When Al5InPAs5 in Cm, monoclinic is calculated with GFN1-xTB (tight binding), the θD^el is 291.2 K.

We ran PBEsol+D3(BJ) on In6Ga12As3Bi2Sb13 in P3, trigonal (large pair separation) (remark: doubtful: it includes the strain energy of another functional's geometry) and found that its pair interaction energy (negative = attractive) is -0.037 eV.

We ran SevenNet-l3i5 (machine-learned potential) on IrFeYSi2 in I-4m2, tetragonal and found that its shear modulus (VRH average) is 64.35 GPa, its E_Hill is 170.0 GPa, its second-order elastic constant C11 is 236.1 GPa, its second-order elastic constant C12 is 116.1 GPa, its second-order elastic constant C13 is 119.9 GPa and its second-order elastic constant C33 is 243.1 GPa.

We ran BLYP on a (001) thin film of Cu8AuNi2 (≈11-Å-thick layer, indices in the ordered crystal's lattice basis) and found that its calculated bandgap is 0.0 eV.

We ran r²SCAN on BiPbO2F in P21/m, monoclinic and found that its average electron effective mass is 0.57 m_e.

When Hf substituting for Nb in TiNbSn4 in I4/mcm (1 in 4) is calculated with TM (remark: doubtful: it includes the strain energy of another functional's geometry), the substitution energy E_sub is 0.1 eV.

We ran GGA-PBEsol on Zn substituting for Al in TiMo6Al in Pm-3 (1 in 4) and found that its substitution energy E_sub is 0.8 eV.

When the (110) surface of Ag2CdSiSe2Te2 in Fmm2 (9.1 Å film) is calculated with r²SCAN, the CBM depth below vacuum is 4.2 eV.